Calculations on tetragonal NiPt2Lu (P4/mmm, #123) with DFT-r2SCAN yield a mean atomic volume of 15.8 Å3/atom. With DFT-PBEsol, we obtain for tetragonal CoV6Si7 (P4/mmm, #123) a calculated bandgap energy of 0.00 eV. Calculations on Pb3CdTe4 (Amm2) with r2SCAN+rVV10 yield a hole effective mass (harmonic mean over directions) of 0.164 m_0. With DFT-HSE06, we obtain for hexagonal Ga2Cu2ZrHf (P-6m2, #187) (P-6m2-ordered, unlike-pair fraction 25%) (remark: doubtful: it includes the strain energy of another functional's geometry) an energy per atom referenced to the P-6m2-ordered phase with 50% unlike pairs of -13.27 meV per atom. Calculations on trigonal Mo4S3SeTe4 (P3m1, #156) with rev-vdW-DF2 yield a mean atomic volume of 21.6 Å3/atom. Calculations on cubic InFe7N2 (Fm-3m, #225) ((001) plane strained biaxially by +1.5%) with DFT-r2SCAN yield a DOS near E_F (about ±0.2 eV) of 0.661 states/eV per atom, a spin polarization ratio near the Fermi energy of -77.60 % and a maximum site-projected spin moment of 3.136 μB. With DFT-r2SCAN, we obtain for monoclinic AuY4AsSe2 (P2/m, #10) (+0.8% [010] uniaxial strain) a mean atomic volume of 24.8 Å3/atom. Calculations on orthorhombic CuIrRuNb (Pmmm, #47) ((001) plane strained biaxially by -1.2%) with optB88-vdW yield a mean atomic volume of 14.4 Å3/atom. Calculations on monoclinic CdBH5 (C2/c, #15) ((001) plane strained biaxially by -1%) with DFT (LDA) yield an electron band mass of 0.54 m_0. With DFT-PBEsol, we obtain for KNbO3 (Pm-3m) (-0.5% uniaxial strain along [001]) (remark: doubtful: two programs disagree under PBEsol) a k at 193 nm of 0.468. Calculations on TaMo2B2 (P4/mbm) (+2.4% biaxial strain in the (001) plane, other dimensions held) with HISS yield a calculated bandgap energy of 0.00 eV. Calculations on tetragonal InAg8 (I4/mmm, #139) with PET-MAD-S 1.6 (machine-learned potential) yield a bulk modulus B of 83 GPa.